Computed values

| crystal | symmetry | theory | relative energy E_rel (reference: R-3m structure) [meV/atom] |
|---|---|---|---|
| Bi | P63/mmc | PET-OMat-S (machine-learned potential) | 199.8 |
| TlInS2 | I4/mcm | DFT-PBEsol | 28.35 |